Calculated properties

amorphous InGaZnO4, O atom (bonded to 2 In and 1 Ga; to 3 In and 1 Ga without the defect; 2.89 Å from the defect) at an O vacancy holding one H (charge -1; as H on metal; the missing O was bonded to 1 In, 2 Ga and 1 Zn; nearest metals Ga at 2.0 Å, Zn at 2.0 Å, Ga at 2.2 Å, In at 2.4 Å and Zn at 3.3 Å)
functional: r2SCAN
remark: not checked against measurements; a learned potential made the glass; it may ionize in a larger cell; metals trap two of the electrons, and in HSE06 such forms are almost never as stable as charge +1; without the cell's charged background, about 0.2 eV higher per unit of positive charge; with the core hole its sign may differ
initial-state O 1s binding-energy shift (relative to its element's mean in the defect-free film): -0.18 eV
initial-state O 1s binding-energy shift (relative to the same atom without the defect): -0.22 eV